Computed values

CuGe2As3 (Imm2); r²SCAN+SOC; electronic DOS in a window of about ±0.2 eV centered on the Fermi energy 0.090 states/eV per atom
HfGaZn (Imma); r2SCAN; electronic DOS in a window of about ±0.2 eV centered on the Fermi energy 0.505 states/eV per atom; Drude plasma energy ħω_p averaged over directions 3.922 eV; direction-averaged resistivity scaling figure of merit (ρ0λ) 14.60 10⁻¹⁶ Ω m²